DFT results

formula	space group	functional	closest Zn–Zn contact distance [angstrom]	nearest-neighbour Ba–Zn distance [angstrom]
BaZn	Cmcm, orthorhombic	r2SCAN	2.49	3.45